Calculated properties

clean Si(001)-(2×1) surface, band of the Ge-Si stretch of SiH2 bonded to Ge and Si (mixed with the motion of the slab's own bonds; one mode per cell) at the reacting site after the step Si2H6(g) → Si2H5* + H* (at the two atoms of one dimer (bare Si and bare Ge)), 2.4 nm² surface cell by PBEsol (remark: the product may have lower forms) => harmonic wavenumber 327 cm-1
free-standing (101)-cut membrane of rutile-structured SnO<sub>2</sub> (P42/mnm) comprising 6 cationic layers, substitutional NH on O sites, 1 per side per 27 Å² cell by r2SCAN+rVV10 (remark: not checked against measurements) => surface energy (mean of both faces, relative to the crystal and free NH3 and H2O at 0 K) 2.19 J/m², energy relative to the bulk rutile (P42/mnm) phase and free NH3 and H2O at 0 K 620.2 meV per cation, energy change from the bare film (per O replaced by NH, taking up NH3 and giving off H2O, negative if favorable) 0.443 eV
an isolated pair of neutral Pd and Ba atoms, lowest electronic state found by scalar-relativistic r2SCAN => highest occupied orbital energy (1.4 Å apart) -3.06 eV, highest occupied orbital energy (1.5 Å apart) -3.04 eV, highest occupied orbital energy (1.6 Å apart) -3.05 eV, highest occupied orbital energy (1.8 Å apart) -3.12 eV, highest occupied orbital energy (2 Å apart) -3.23 eV, highest occupied orbital energy (2.2 Å apart) -3.32 eV
monoclinic HfO2 (space group P21/c), Si on Hf's site next to interstitial F, charge -1, C1 symmetry, local vibrational mode: the 4th highest of 4 by r²SCAN (remark: its lab check passed, but had no case like this) => harmonic wavenumber 911 cm-1, harmonic wavenumber (³⁰Si in place of ²⁸Si at the defect's Si) 906 cm-1, harmonic wavenumber (¹⁸O in place of ¹⁶O at an O 1.63 Å from the defect's Si) 878 cm-1
OH-terminated amorphous SiO<sub>2</sub> (4.1 OH nm⁻²), etch step (*O)3Si(OH) + H2O(g) + NH3(g) → (*O)2Si(OH)2 + *OH + NH3(g) (H2O breaking the Si-O back bond, with NH3 as the proton's relay), Si center with Si-O distances of 1.59, 1.62, 1.64 and 1.65 Å before reaction, 1.62 Å bond cleaved, 1.45 nm² simulation cell by HSE06-D3(BJ)//r2SCAN+rVV10 with a CCSD(T) cluster correction (remark: not checked against measurements; a better way to the gas may need less; one patch of a glass that a learned potential made; one site of one small amorphous model; the surface is metastable, as it has a lower form) => desorption energy of the gaseous product 0.75 eV
monoclinic (P21/c) HfO2 with Tb on 12.5% of the cation sites and compensating vacancies on 3.12% of the O sites, stress-free, one quasi-random Hf28Tb4O62 cell by r²SCAN => mean static permittivity (at fixed strain) 17.7, lowest principal static permittivity (at fixed strain) 15.3, middle principal static permittivity (at fixed strain) 18.1, highest principal static permittivity (at fixed strain) 19.7
first intermediate in the aqueous cleavage of the Si-O bond of Si(OSiH3)(OH)2-OSiH3 (a cluster model of SiO2) by HF with acetic acid, 3 further explicit waters, etchant at 1 mol/L, its parts already together, associative path; at this point: adduct by B3LYP-D4/C-PCM => Si-O distance (bond to the leaving group) 1.784 Å, Si-F distance (new bond) 1.714 Å, angle between the new bond and the bond to the leaving group 179 degrees
NH<sub>2</sub>N/Ir(211) by optB88-vdW//rev-vdW-DF2 (remark: the same calculation in rev-vdW-DF2 missed its lab check) => formation energy (against NH3(g) and H2(g)) 0.47 eV